DFT results

DFT-PBE gives ordered Sn<sub>0.5</sub>Ge<sub>0.25</sub>Si<sub>0.25</sub> (R3m) an E<sub>f</sub> of 0.2 eV/atom.

DFT (LDA) predicts that Bi<sub>2</sub>SbSe<sub>3</sub> (P3m1) has a volume of 28 A^3/atom.

DFT-PBEsol gives Ag<sub>5</sub>Ba<sub>2</sub>LaTe<sub>6</sub> (C2/m) an E<sub>f</sub> of -0.8 eV/atom.

DFT (r2SCAN) gives O<sub>3</sub>PbRu (Pm-3m) (at 5 GPa) a total density of states (TDOS) at E<sub>F</sub> of 0.264 states/eV per atom, a spin polarization near E<sub>F</sub> of -51.87 % and a maximum local spin moment of 1.145 μ_B.

DFT-PBE predicts that Nb<sub>3</sub>SbSnTi<sub>3</sub> (R3) has a volume of 18 A^3/atom.

vdW-DF-C09 gives BiSbSeTe<sub>2</sub> (R3m) an E<sub>f</sub> of -0.3 eV/atom.

PBE+D3(BJ) predicts that ordered ZrS<sub>1.5</sub>Te<sub>0.5</sub> (P3m1) (-3% biaxial strain in the (0001) plane) has a volume of 22 A^3/atom.

PET-OMat-S (machine-learned potential) predicts that ClNV (Cmmm) has a volume of 14 A^3/atom.